Computed values

Formula, Space group, Method, Volume per atom [A^3/atom]
Ta2Pd2GeSi, Pmc21, GGA-PBEsol, 15.1